{"formula": "Y6ZnAg", "sg": "I4/mmm", "xc": "LDA", "remark": "doubtful: it includes the strain energy of another functional's geometry", "mixing energy relative to Y₃Zn and Y₃Ag in the P4/mmm structure [meV/atom]": 1.646}